Computed values

amorphous In-Ga-Zn-O (In:Ga:Zn = 1:3:6), O atom (bonded to 1 In and 3 Zn; 2.87 Å from the defect) at interstitial H (charge +1; as a hydroxyl; nearest metals Ga at 2.4 Å, Zn at 2.6 Å, Zn at 2.7 Å, Zn at 2.8 Å and Ga at 3.2 Å) / r2SCAN (remark: such values missed their lab check; a learned potential made the glass) / ¹⁷O quadrupolar coupling constant C_Q: 1.99 MHz / EFG asymmetry parameter η: 0.72
InGaZnO4 in the amorphous phase, O atom (bonded to 1 Ga and 3 Zn; 2.95 Å from the defect) at an O vacancy (charge 0; the missing O was bonded to 1 In, 1 Ga and 2 Zn; nearest metals Zn at 1.5 Å, Ga at 2.0 Å, Zn at 2.3 Å, In at 2.9 Å and Ga at 3.3 Å) / HSE06 on r²SCAN geometries (remark: such values missed their lab check; a learned potential made the glass) / ¹⁷O quadrupolar coupling constant C_Q: 2.53 MHz
In-Zn-O in the amorphous phase (In:Zn at. ratio 1:1), O atom (bonded to 2 In and 1 Zn; 3.21 Å from the defect) at an O vacancy (charge 0; the missing O was bonded to 3 In; nearest metals In at 1.8 Å, In at 1.9 Å, In at 2.7 Å, Zn at 3.0 Å and Zn at 3.3 Å) / HSE06 on r²SCAN geometries (remark: such values missed their lab check; a learned potential made the glass) / ¹⁷O quadrupolar coupling constant C_Q: 3.99 MHz
amorphous In-Ga-Zn-O (In:Ga:Zn = 1:1:2), O atom (bonded to 1 In, 1 Ga and 2 Zn; 3.67 Å from the defect) at an O vacancy holding two H (charge 0; as two H on metals; the missing O was bonded to 1 In and 3 Zn; nearest metals Zn at 1.8 Å, In at 2.1 Å, Zn at 2.1 Å, Zn at 2.6 Å and Zn at 3.5 Å) / HSE06 on r²SCAN geometries (remark: such values missed their lab check; a learned potential made the glass; the sign means little, as η is near 1) / ¹⁷O quadrupolar coupling constant C_Q: -2.12 MHz
amorphous In-Ga-Zn-O (In:Ga:Zn = 5:1:6), O atom (of a hydroxyl; neighbours Zn at 2.02 Å (which has 4 O), In at 2.13 Å (5 O), In at 2.52 Å (6 O); H at 1.014 Å; 1.01 Å from the defect) at interstitial H (charge +1; as a hydroxyl; nearest metals Zn at 2.5 Å, In at 2.5 Å, Ga at 2.6 Å, Zn at 2.7 Å and Zn at 3.0 Å) / r2SCAN (remark: such values missed their lab check; a learned potential made the glass; includes a lasting rearrangement of the glass; the sign means little, as η is near 1) / ¹⁷O quadrupolar coupling constant C_Q: 3.31 MHz / EFG asymmetry parameter η: 0.98
amorphous In-Ga-Zn-O (In:Ga:Zn = 2:1:1), O atom (bonded to 4 In; 3.24 Å from the defect) at interstitial H (charge -1; as a hydroxyl; nearest metals In at 2.5 Å, In at 2.7 Å, Zn at 2.8 Å, Zn at 2.8 Å and In at 2.9 Å) / LAK on r²SCAN geometries (remark: such values missed their lab check; a learned potential made the glass; the structure isn't a minimum in HSE06; metals trap two of the electrons, and in HSE06 such forms are almost never as stable as charge +1; includes a lasting rearrangement of the glass) / ¹⁷O quadrupolar coupling constant C_Q: -1.03 MHz
amorphous In-Ga-Zn-O (In:Ga:Zn = 1:3:2), O atom (bonded to 3 Ga and 1 Zn at 1.85 to 2.12 Å), defect-free, melt-quenched sample 3 / HSE06 on r²SCAN geometries (remark: such values missed their lab check; a learned potential made the glass) / ¹⁷O quadrupolar coupling constant C_Q: 2.77 MHz
amorphous In-Ga-Zn-O (In:Ga:Zn = 4:2:3), O atom (bonded to 1 In, 1 Ga and 1 Zn at 1.83 to 2.05 Å), defect-free, melt-quenched sample 2 / HSE06 on r²SCAN geometries (remark: such values missed their lab check; a learned potential made the glass) / ¹⁷O quadrupolar coupling constant C_Q: 4.30 MHz
Ga-Zn-O in the amorphous phase (Ga:Zn at. ratio 1:2), O atom (bonded to 1 Ga and 3 Zn at 1.84 to 2.04 Å), defect-free, melt-quenched sample 1 / HSE06 on r²SCAN geometries (remark: such values missed their lab check; a learned potential made the glass; the sign means little, as η is near 1) / ¹⁷O quadrupolar coupling constant C_Q: -2.09 MHz
amorphous Ga-Zn oxide (Ga:Zn = 1:1), O atom (bonded to 2 Ga and 2 Zn; to 2 Ga and 1 Zn without the defect; 2.69 Å from the defect) at an O vacancy (charge +2; the missing O was bonded to 1 Ga and 3 Zn; nearest metals Zn at 2.0 Å, Zn at 2.3 Å, Zn at 2.5 Å, Ga at 3.2 Å and Ga at 3.2 Å) / LAK on r²SCAN geometries (remark: such values missed their lab check; a learned potential made the glass; includes a lasting rearrangement of the glass) / ¹⁷O quadrupolar coupling constant C_Q: 2.77 MHz
amorphous In-Ga-Zn oxide (In:Ga:Zn = 2:2:1), O atom (bonded to 2 In and 1 Zn at 1.85 to 2.07 Å), defect-free, quenched sample 6 / r2SCAN (remark: such values missed their lab check; a learned potential made the glass) / ¹⁷O quadrupolar coupling constant C_Q: 4.36 MHz / EFG asymmetry parameter η: 0.29
amorphous Ga2O3, O atom (of a hydroxyl; neighbours Ga at 1.78 Å (which has 4 O); H at 0.978 Å; 0.98 Å from the defect) at interstitial H (charge -1; as a hydroxyl; nearest metals Ga at 2.4 Å, Ga at 2.7 Å, Ga at 2.8 Å, Ga at 2.9 Å and Ga at 3.1 Å) / LAK on r²SCAN geometries (remark: such values missed their lab check; a learned potential made the glass; metals trap two of the electrons, and in HSE06 such forms are almost never as stable as charge +1) / ¹⁷O quadrupolar coupling constant C_Q: 6.91 MHz / EFG asymmetry parameter η: 0.77
amorphous In-Ga-Zn-O (In:Ga:Zn = 3:1:2), O atom (bonded to 4 In; 3.21 Å from the defect) at interstitial H (charge +1; as a hydroxyl; nearest metals Ga at 2.4 Å, In at 2.6 Å, In at 2.6 Å, Zn at 2.7 Å and In at 2.8 Å) / r2SCAN (remark: such values missed their lab check; a learned potential made the glass) / ¹⁷O quadrupolar coupling constant C_Q: 1.61 MHz / EFG asymmetry parameter η: 0.89
amorphous In-Ga-Zn oxide (In:Ga:Zn = 5:1:3), O atom (bonded to 1 Ga and 3 Zn; 3.72 Å from the defect) at interstitial H (charge +1; as a hydroxyl; nearest metals Ga at 2.4 Å, Zn at 2.5 Å, Zn at 2.6 Å, Zn at 3.1 Å and Ga at 3.2 Å) / HSE06 on r²SCAN geometries (remark: such values missed their lab check; a learned potential made the glass; includes a lasting rearrangement of the glass) / ¹⁷O quadrupolar coupling constant C_Q: 1.51 MHz
amorphous In-Ga-Zn oxide (In:Ga:Zn = 4:1:1), O atom (bonded to 3 In and 1 Ga at 1.95 to 2.31 Å), defect-free, quenched sample 2 / r2SCAN (remark: such values missed their lab check; a learned potential made the glass) / ¹⁷O quadrupolar coupling constant C_Q: -1.94 MHz / EFG asymmetry parameter η: 0.80
amorphous In-Ga-Zn-O (In:Ga:Zn = 3:2:1), O atom (bonded to 2 In and 1 Ga at 1.85 to 2.17 Å), defect-free, melt-quenched sample 2 / r²SCAN with semicore states (remark: such values missed their lab check; a learned potential made the glass) / ¹⁷O quadrupolar coupling constant C_Q: 5.12 MHz
amorphous In2O3, O atom (bonded to 4 In at 2.12 to 2.47 Å), defect-free, quenched sample 2 / HSE06 on r²SCAN geometries (remark: such values missed their lab check; a learned potential made the glass) / ¹⁷O quadrupolar coupling constant C_Q: 3.16 MHz
amorphous In-Ga-Zn-O (In:Ga:Zn = 3:1:1), O atom (bonded to 3 In at 2.03 to 2.15 Å), defect-free, melt-quenched sample 4 / HSE06 on r²SCAN geometries (remark: such values missed their lab check; a learned potential made the glass) / ¹⁷O quadrupolar coupling constant C_Q: 5.63 MHz
amorphous In-Ga-Zn-O (In:Ga:Zn = 1:4:1), O atom (bonded to 1 In, 2 Ga and 1 Zn; 2.47 Å from the defect) at an O vacancy (charge +2; the missing O was bonded to 3 Ga; nearest metals Ga at 1.8 Å, Ga at 2.1 Å, Ga at 2.3 Å, In at 2.8 Å and Ga at 3.3 Å) / HSE06 on r²SCAN geometries (remark: such values missed their lab check; a learned potential made the glass; includes a lasting rearrangement of the glass) / ¹⁷O quadrupolar coupling constant C_Q: 3.81 MHz
In-Zn-O in the amorphous phase (In:Zn at. ratio 1:5), O atom (bonded to 4 Zn; 3.94 Å from the defect) at an O vacancy (charge +2; the missing O was bonded to 4 Zn; nearest metals Zn at 1.7 Å, Zn at 2.1 Å, Zn at 2.9 Å, Zn at 2.9 Å and Zn at 3.0 Å) / LAK on r²SCAN geometries (remark: such values missed their lab check; a learned potential made the glass) / ¹⁷O quadrupolar coupling constant C_Q: -1.90 MHz
In-Ga-O in the amorphous phase (In:Ga at. ratio 1:2), O atom (bonded to 1 In and 2 Ga at 1.81 to 2.18 Å), defect-free, melt-quenched sample 2 / LAK on r²SCAN geometries (remark: such values missed their lab check; a learned potential made the glass) / ¹⁷O quadrupolar coupling constant C_Q: 5.47 MHz
amorphous In-Zn oxide (In:Zn = 5:1), O atom (bonded to 3 In and 1 Zn; 3.14 Å from the defect) at an O vacancy (charge 0; the missing O was bonded to 4 In; nearest metals In at 2.0 Å, In at 2.1 Å, In at 2.3 Å, In at 2.4 Å and In at 3.5 Å) / r2SCAN (remark: such values missed their lab check; a learned potential made the glass; it may ionize in a larger cell) / ¹⁷O quadrupolar coupling constant C_Q: 2.13 MHz / EFG asymmetry parameter η: 0.51
In-Ga-O in the amorphous phase (In:Ga at. ratio 3:1), O atom (bonded to 1 In and 2 Ga; 3.54 Å from the defect) at interstitial H (charge +1; as a hydroxyl; nearest metals In at 2.4 Å, Ga at 2.7 Å, In at 2.7 Å, In at 2.8 Å and In at 2.9 Å) / LAK on r²SCAN geometries (remark: such values missed their lab check; a learned potential made the glass) / ¹⁷O quadrupolar coupling constant C_Q: 5.66 MHz
Ga-Zn-O in the amorphous phase (Ga:Zn at. ratio 2:1), O atom (bonded to 1 Ga and 2 Zn; 3.50 Å from the defect) at interstitial H (charge -1; as H on metal; nearest metals Ga at 1.6 Å, Zn at 1.8 Å, Ga at 2.9 Å, Ga at 3.2 Å and Zn at 3.2 Å) / LAK on r²SCAN geometries (remark: such values missed their lab check; a learned potential made the glass; usually not the lowest form at this charge; includes a lasting rearrangement of the glass) / ¹⁷O quadrupolar coupling constant C_Q: 3.40 MHz